Calculated properties

At the rev-vdW-DF2//r2SCAN+rVV10 level, the reaction O-H* + HfCl4 → O-HfCl3* + HCl at a full inhibitor layer of (dimethylamino)trimethylsilane (bound by SiMe3(NMe2) → SiC3H9* + C2H6N*; 0.7 per nm²) on dried amorphous SiO2, with strained, exposed Si and 1.4 free OH per nm² (1.45 nm² cell) (remark: not checked against measurements; one patch of a glass that a learned potential made; the slab has a lower form) shows an ETS relative to the separated reactants of -0.22 eV, a ΔE‡ (from the adsorbed state) of 0.56 eV, an ETS(inhibited) − ETS(uninhibited), each at its best site of -0.01 eV, a reaction energy from the separated reactants to the adsorbed products of -0.57 eV and an energy of the separated products relative to the separated reactants of -0.32 eV.